[PBE] Pd2GeSi [P2_1/m], (010) face, 5.2 Å film: density of states within about 0.2 eV of the Fermi level = 0.406 states/eV per atom
[revPBE] PtPdSi2 [Pmc21]: density of states within about 0.2 eV of the Fermi level = 0.246 states/eV per atom
[PBE] Pd3P [Pnma], (010) surface, 11.1 Å film: density of states within about 0.2 eV of the Fermi level = 0.353 states/eV per atom
[RPBE] YTaC2 [R-3m], (11-20) surface, 8.1 Å film: density of states within about 0.2 eV of the Fermi level = 0.300 states/eV per atom
[AM05] ZrTiNbN3 [Imm2]: density of states within about 0.2 eV of the Fermi level = 0.390 states/eV per atom
[PBEsol] HfNbC2 [P-6m2], (11-20) face, 4.8 Å film: density of states within about 0.2 eV of the Fermi level = 0.679 states/eV per atom
[PBE] D022 VNi3 [I4/mmm], (100) surface, 8.7 Å film: density of states within about 0.2 eV of the Fermi level = 1.114 states/eV per atom
[WC] W2MoGeSi5 [Cm] (remark: doubtful): density of states within about 0.2 eV of the Fermi level = 0.105 states/eV per atom
[WC] CuAuSn, (001) film, about 13 Å thick, with In for the outermost Sn (remark: doubtful): density of states within about 0.2 eV of the Fermi level = 0.428 states/eV per atom
[PBE] MnCo [P-6m2], (11-20) surface, 6.1 Å film (remark: doubtful): density of states within about 0.2 eV of the Fermi level = 1.991 states/eV per atom
[r2SCAN] WRuN [P4/nmm], (100) face, 7.0 Å film: density of states within about 0.2 eV of the Fermi level = 0.620 states/eV per atom
[PBE] Ca2N [R-3m], (11-20) face, 9.0 Å film: density of states within about 0.2 eV of the Fermi level = 0.342 states/eV per atom
[rev-vdW-DF2] Ti4CN3 [C2/m], (010) face, 7.5 Å film (remark: doubtful): density of states within about 0.2 eV of the Fermi level = 0.412 states/eV per atom
[PBE] ε-Cu3Sn [Pmmn], (100) face, 6.4 Å film: density of states within about 0.2 eV of the Fermi level = 0.364 states/eV per atom
[rev-vdW-DF2] TaMoO4 [Pm]: density of states within about 0.2 eV of the Fermi level = 0.309 states/eV per atom
[SCC-DFTB (tight binding)] β-tin Si [I4_1/amd], (110) face, 6.7 Å film: density of states within about 0.2 eV of the Fermi level = 0.547 states/eV per atom